Simulation summary

| formula | space group | case | lab value | theory | result |
|---|---|---|---|---|---|
| elpasolite Cs2NaGdBr6 | - | - | density = 4.19 g/cm³ | r²SCAN | density 4.16 g cm⁻³; energy above the convex hull of competing phases -14 meV per atom; atomisation energy per atom 3.54 eV per atom |
| B2 MnZn | - | - | - | OFR2 | density 7.22 g cm⁻³; Fermi-level density of states 0.45 per eV per atom |
| Ca3SnTe4 | #166 | - | - | r2SCAN+rVV10 | density 4.82 g cm⁻³; energy above the convex hull of competing phases 25 meV per atom; atomisation energy per atom 3.99 eV per atom |
| Mg2Mn2Ta2O9 | P-3c1 | - | - | r²SCAN | density 6.58 g cm⁻³; energy above the convex hull of competing phases 12 meV per atom; atomisation energy per atom 6.22 eV per atom |
| Hg7PtIn32Se24 | #1 | - | - | r2SCAN+rVV10 | density 6.59 g cm⁻³; energy above the convex hull of competing phases 103 meV per atom; atomisation energy per atom 2.93 eV per atom; Fermi-level density of states 0.09 per eV per atom |
| LiMgPdAl | #216 | - | - | r²SCAN | density 4.51 g cm⁻³; energy above the convex hull of competing phases -4 meV per atom; atomisation energy per atom 3.31 eV per atom; Fermi-level density of states 0.31 per eV per atom |
| Rb3Nb(O2)4 | #121 | - | - | r²SCAN | density 3.95 g cm⁻³; energy above the convex hull of competing phases 80 meV per atom; atomisation energy per atom 4.14 eV per atom |
| K2ZnO2 | #72 | - | density = 3.36 g/cm³ (single crystal, directly measured, not X-ray) | r2SCAN+rVV10 | density 3.56 g cm⁻³; energy above the convex hull of competing phases -19 meV per atom; atomisation energy per atom 3.37 eV per atom |
| Pd3Tl2Se2 | #166 | - | - | r²SCAN | density 9.88 g cm⁻³; energy above the convex hull of competing phases -18 meV per atom; atomisation energy per atom 3.47 eV per atom; Fermi-level density of states 0.50 per eV per atom |
| Au7ZnAl2 | #139 | - | - | r²SCAN | density 14.05 g cm⁻³; energy above the convex hull of competing phases 21 meV per atom; atomisation energy per atom 3.49 eV per atom; Fermi-level density of states 0.30 per eV per atom |
| K2NiF4-type Sr2HfO4 | - | nonmagnetic calculation | - | r2SCAN+rVV10 | density 6.57 g cm⁻³; atomisation energy per atom 6.63 eV per atom |
| SrCuIn4 | #63 | - | - | r²SCAN | density 6.95 g cm⁻³; energy above the convex hull of competing phases 7 meV per atom; atomisation energy per atom 2.89 eV per atom; Fermi-level density of states 0.29 per eV per atom |
| PbS | #62 | - | PbS (Fm-3m): cohesive energy = 570 kJ/mol (heats of formation); PbS (galena, Fm-3m): density = 7.57 g/cm³ (X-ray cell) | r2SCAN+rVV10 | density 7.58 g cm⁻³; energy above the convex hull of competing phases 14 meV per atom; atomisation energy per atom 3.75 eV per atom |
| Pt3In2Sb | #63 | - | - | r2SCAN+rVV10 | density 12.90 g cm⁻³; energy above the convex hull of competing phases -17 meV per atom; atomisation energy per atom 5.00 eV per atom; Fermi-level density of states 0.37 per eV per atom |
| Pt7ZnGe2 | I4/mmm | - | - | r²SCAN | density 16.49 g cm⁻³; energy above the convex hull of competing phases 7 meV per atom; atomisation energy per atom 5.30 eV per atom; Fermi-level density of states 0.47 per eV per atom |
| TiVSiC | P-3m1 | - | - | r²SCAN | density 4.80 g cm⁻³; energy above the convex hull of competing phases 66 meV per atom; atomisation energy per atom 6.12 eV per atom; Fermi-level density of states 0.38 per eV per atom |
| Bi2ZnB2O7 | Pba2 | - | density = 7.036 g/cm³ (orthorhombic, single crystal) | r²SCAN | density 7.01 g cm⁻³; energy above the convex hull of competing phases -6 meV per atom; atomisation energy per atom 5.13 eV per atom |
| WIrB4 | #187 | - | - | r²SCAN | density 12.38 g cm⁻³; energy above the convex hull of competing phases 59 meV per atom; atomisation energy per atom 6.86 eV per atom; Fermi-level density of states 0.31 per eV per atom |
| SrHfO3 | #63 | - | SrHfO3 (perovskite): density = 7.74 g/cm³ (from unit-cell volume) | r2SCAN+rVV10 | density 7.69 g cm⁻³; energy above the convex hull of competing phases -46 meV per atom; atomisation energy per atom 7.15 eV per atom |
| Ba3SO6 | #225 | - | - | r²SCAN | density 6.09 g cm⁻³; energy above the convex hull of competing phases 298 meV per atom; atomisation energy per atom 4.89 eV per atom |
| YCuTeS | P21/c | - | - | r2SCAN+rVV10 | density 6.06 g cm⁻³; energy above the convex hull of competing phases 17 meV per atom; atomisation energy per atom 4.88 eV per atom |
| ScSb3Te6 | P21/m | - | - | r2SCAN+rVV10 | density 6.03 g cm⁻³; energy above the convex hull of competing phases 74 meV per atom; atomisation energy per atom 3.12 eV per atom |
| K4(CO3)2·3H2O | C2/c | - | density = 2.13 g/cm³ (monoclinic) | r²SCAN | density 2.22 g cm⁻³; energy above the convex hull of competing phases -17 meV per atom; atomisation energy per atom 4.33 eV per atom |
| Sc5SbSe4 | Immm | - | - | r²SCAN | density 5.14 g cm⁻³; energy above the convex hull of competing phases 44 meV per atom; atomisation energy per atom 4.93 eV per atom; Fermi-level density of states 0.57 per eV per atom |
| La4Rh3 | #220 | - | - | r²SCAN | density 7.90 g cm⁻³; energy above the convex hull of competing phases -5 meV per atom; atomisation energy per atom 5.31 eV per atom; Fermi-level density of states 0.73 per eV per atom |
| Th4Si3S | #139 | - | - | r²SCAN | density 8.10 g cm⁻³; energy above the convex hull of competing phases -10 meV per atom; atomisation energy per atom 6.19 eV per atom; Fermi-level density of states 0.41 per eV per atom |
| LiCaIr4Ge4 | #123 | - | - | r²SCAN | density 10.48 g cm⁻³; energy above the convex hull of competing phases 34 meV per atom; atomisation energy per atom 5.32 eV per atom; Fermi-level density of states 0.34 per eV per atom |
| Ca3Ni3Cu | Cmcm | - | - | r²SCAN | density 4.47 g cm⁻³; energy above the convex hull of competing phases 24 meV per atom; atomisation energy per atom 3.53 eV per atom; Fermi-level density of states 0.64 per eV per atom |
| Hf7Ru(P2O7)8 | #1 | - | - | PBE0 | density 3.87 g cm⁻³; energy above the convex hull of competing phases 7 meV per atom |
| LiNdTiO4 | #129 | - | - | r²SCAN | density 5.22 g cm⁻³; energy above the convex hull of competing phases 15 meV per atom |
| TiVC | #122 | - | - | PBEsol | density 5.21 g cm⁻³; energy above the convex hull of competing phases 53 meV per atom; Fermi-level density of states 0.47 per eV per atom |
| ordered MgSe0.5S0.5 | #122 | - | - | r2SCAN+rVV10 | density 2.74 g cm⁻³; energy above the convex hull of competing phases 44 meV per atom; atomisation energy per atom 3.89 eV per atom |